Calculated properties

## tetragonal Hf2FeIr in P4/mmm
r2SCAN meta-GGA results
magnetic moment: 0.29 μB/atom

## trigonal Hf2SnV2S10 in P-3m1
r2SCAN+rVV10 results
magnetic moment: 0.14 μB/atom

## GaCoF6 in R-3
LDA+U results
magnetic moment: 0.50 μB/atom

## tetragonal ZrFe2Pd9 in P4/mmm
r2SCAN meta-GGA results
magnetic moment: 0.77 μB/atom